Calculated properties

Formula  Case  Functional  Remark  Result
CH₃O on acac-precovered Ru(0001) (2.5 acac/nm²)  1.59 nm² cell, acac: acetylacetonate  optB88-vdW//rev-vdW-DF2  the same calculation in rev-vdW-DF2 missed its lab check on clean surfaces  formation energy (gas-phase references: CH₄, H₂O, H₂) 0.31 eV
interstitial H near the interface of SiO2 on relaxed Si0.25Ge0.75(001)  1.2 Å into the amorphous SiO2 from interface 2, bonded to 1 Ge at charge +1, bonded to 1 Si at charge -1, Fermi level at the VBM of Si0.25Ge0.75, against H2 molecules  HISS  one site in one model; its rebonding leaves an atom further out short of a bond; its depth differs with its charge; not checked against measurements  E_form(q = -1) 1.63 eV